Computed values

hydroxylated α-cristobalite SiO2(101) (4.9 OH/nm², single silanols), etch step (*O)3SiF + HF(g) → (*O)2SiF2 + *OH (HF breaking the Si-O back bond; biaxially strained by -2%), lateral cell size: 1.57 nm²
functional: r2SCAN+rVV10
remark: not checked against measurements
adsorption energy before reaction (negative if bound): -0.69 eV
reaction energy (from the separated reactants to the product): 0.10 eV
reaction energy (from the separated reactants to the product, at the best site found): -0.49 eV